Computed values

TM predicts that HfZrZn2Cu2Al2 [P-4m2] has a calculated bandgap of 0.0 eV.
HSE predicts that YAlO3 [Pmc2_1] has a calculated bandgap of 6.1 eV.
evGW@r²SCAN predicts that GeSi2 [P-3m1] ((0001) plane strained biaxially by +0.5%) has a calculated bandgap of 1.1 eV.
M11-L gives FrKF2 [R-3m] (-3.6% biaxial strain in the (0001) plane, other dimensions held) a calculated bandgap of 5.8 eV.
In experiments on unstrained Ga2S3 (Cc), the band gap is 3.4 eV. DD-r²SCANH gives hexagonal Ga2S3 ((0001) plane strained biaxially by +2%) a calculated bandgap of 3.5 eV.
evGW@r²SCAN gives LiHfPtTl [F-43m] a calculated bandgap of 1.4 eV.
BLYP gives Rh3Al5 [Fmm2] a calculated bandgap of 0.0 eV.
DD-RSH-CAM gives CsCaSb [P4/nmm] (keeping the CsSrSb lattice) a calculated bandgap of 2.0 eV.
TM gives TaNiSi [F-43m] a calculated bandgap of 0.0 eV.
LDA gives SrZn2O3 [Immm] (-1.5% biaxial strain in the (001) plane) a calculated bandgap of 1.3 eV.
HSE gives Hf2SnNbO8 [Cmm2] a calculated bandgap of 0.0 eV.
revM06 predicts that ZrTiGeS6 [P3m1] has a calculated bandgap of 2.4 eV.
HSE predicts that In2Ga3SbAs4 [R3m] has a calculated bandgap of 0.0 eV.
HSE gives TiPt6Pd [P4/mmm] (pressurized to 15 GPa) a calculated bandgap of 0.0 eV.
Experimentally, Zr2Ni (I4/mcm) has a band gap of 0 eV (a metal, no gap). HSE12s gives C16 Zr2Ni a calculated bandgap of 0.0 eV.
MS2 predicts that MgTiGa2 [P4/mmm] (under uniaxial strain of +0.8% in the [001] direction) has a calculated bandgap of 0.0 eV.